Cu2Ga2S3Se [Pc] by MS2 (remark: doubtful: it includes the strain energy of another functional's geometry) => energy relative to the C2 order with 50% unlike pairs 0.715 meV/atom